First-principles data

| compound | space group | theory | remark | result | observed |
|---|---|---|---|---|---|
| Hf5 Si8 Zr3 | Pm | PET-MAD-S 1.6 (machine-learned potential) | - | Voigt–Reuss–Hill shear modulus 90.06 GPa; polycrystalline Young's modulus (Hill) 221.2 GPa; isotropic Poisson ratio (VRH) 0.228; polycrystalline P-wave velocity 5.522 km/s; transverse elastic wave velocity in the polycrystal 3.277 km/s; θD from elastic constants 418.5 K | - |
| K2PbHfSe4 | P2/m | PET-OMat-S (machine-learned potential) | - | Voigt–Reuss–Hill shear modulus 21.14 GPa; polycrystalline Young's modulus (Hill) 52.51 GPa; isotropic Poisson ratio (VRH) 0.242; polycrystalline P-wave velocity 3.369 km/s; transverse elastic wave velocity in the polycrystal 1.965 km/s; θD from elastic constants 209.8 K | - |
| Ba1 I1 Pb1 | R-3m | vdW-DF3-opt1 | - | Voigt–Reuss–Hill shear modulus 8.26 GPa; polycrystalline Young's modulus (Hill) 21.65 GPa; elastic stiffness c11 36.34 GPa; elastic stiffness c12 19.59 GPa; elastic stiffness c13 13.81 GPa; elastic stiffness c33 19.00 GPa | - |
| Hf3ZrFe4 | P4/mmm | PET-OMat-S (machine-learned potential) | - | Voigt–Reuss–Hill shear modulus 78.94 GPa; polycrystalline Young's modulus (Hill) 204.3 GPa; elastic stiffness c11 316.8 GPa; elastic stiffness c12 88.83 GPa; elastic stiffness c13 89.67 GPa; elastic stiffness c33 316.2 GPa | - |
| O6 Sn2 Zr1 | P-31m | r2SCAN | - | Voigt–Reuss–Hill shear modulus 101.8 GPa; polycrystalline Young's modulus (Hill) 261.4 GPa; elastic stiffness c11 357.6 GPa; elastic stiffness c12 161.5 GPa; elastic stiffness c13 147.2 GPa | - |
| D022 trinickel aluminide | - | EAM (force field) | - | Voigt–Reuss–Hill shear modulus 80.32 GPa; polycrystalline Young's modulus (Hill) 212.6 GPa; relative energy E_rel (reference: Pm-3m structure) 6.46 meV atom⁻¹; isotropic Poisson ratio (VRH) 0.323; polycrystalline P-wave velocity 6.299 km/s; transverse elastic wave velocity in the polycrystal 3.220 km/s | Ni3Al (L1_2, Pm-3m): shear modulus = 77.3 GPa; Ni3Al (Pm-3m): Young's modulus = 203.1 GPa (polycrystal, 298 K); Ni3Al (γ', Pm-3m): Poisson's ratio = 0.308 (polycrystalline average) |
| Ba2SiS4 | Ama2 | SevenNet-0 (machine-learned potential) | - | Voigt–Reuss–Hill shear modulus 9.34 GPa; polycrystalline Young's modulus (Hill) 25.36 GPa; isotropic Poisson ratio (VRH) 0.358; polycrystalline P-wave velocity 3.461 km/s; transverse elastic wave velocity in the polycrystal 1.629 km/s; θD from elastic constants 177.6 K | - |
| Mg2CoAl | P63/mmc | SevenNet-l3i5 (machine-learned potential) | - | Voigt–Reuss–Hill shear modulus 26.70 GPa; polycrystalline Young's modulus (Hill) 72.09 GPa; elastic stiffness c11 121.6 GPa; elastic stiffness c12 80.06 GPa; elastic stiffness c13 54.56 GPa; elastic stiffness c33 107.5 GPa | - |
| I4 K1 Na3 | Cmmm | PBEsol | - | Voigt–Reuss–Hill shear modulus 8.10 GPa; polycrystalline Young's modulus (Hill) 20.76 GPa; isotropic Poisson ratio (VRH) 0.282; polycrystalline P-wave velocity 2.714 km/s; transverse elastic wave velocity in the polycrystal 1.496 km/s | - |
| Al1 Co1 Ti3 W1 | Amm2 | EAM (force field) | - | Voigt–Reuss–Hill shear modulus 35.17 GPa; polycrystalline Young's modulus (Hill) 96.56 GPa; isotropic Poisson ratio (VRH) 0.373; polycrystalline P-wave velocity 4.980 km/s; transverse elastic wave velocity in the polycrystal 2.244 km/s; θD from elastic constants 296.7 K | - |
| Al7 As3 N2 P2 | Cm | SevenNet-0 (machine-learned potential) | - | Voigt–Reuss–Hill shear modulus 33.73 GPa; polycrystalline Young's modulus (Hill) 90.14 GPa; isotropic Poisson ratio (VRH) 0.336; empirically predicted hardness HV 5.093 GPa; polycrystalline P-wave velocity 6.436 km/s; transverse elastic wave velocity in the polycrystal 3.196 km/s | - |
| C8H5ClAs4 | P-1 | PET-OMat-S+D3(BJ) (machine-learned potential) | doubtful: it relaxed to a cell whose proportions differ from the given one's by over 8% | Voigt–Reuss–Hill shear modulus 6.85 GPa; polycrystalline Young's modulus (Hill) 17.51 GPa; isotropic Poisson ratio (VRH) 0.278 | - |